First-principles data

Crystal & Symmetry & Method & Result \\
\hline
Pd$_{8}$AsS & P-4, No. 81 & RPBE & H adsorption energy (RPBE) -0.27 eV \\
Ba$_{3}$Pt$_{2}$Te & P6$_{3}$/mmc, No. 194 & r²SCAN+rVV10 & magnetic moment per atom 0.00 Bohr magnetons per atom \\